Simulation summary

Formula	Method	Remark	log10 of the per-collision reaction probability at 100 °C in the high-pressure limit	log10 of the per-collision reaction probability at 200 °C in the high-pressure limit	log10 of the per-collision reaction probability at 300 °C in the high-pressure limit	log10 of the per-collision reaction probability at 400 °C in the high-pressure limit
the gas-phase abstraction Rh(EtCp)(CO)2 + OH → Rh(cyclo[C(CH2CH2)CHCHCHCH])(CO)2 + H2O	transition-state theory with Eckart tunneling on ωB97M-V//ωB97X-D3(BJ)	not checked against measurements	-4.0	-4.1	-4.1	-4.1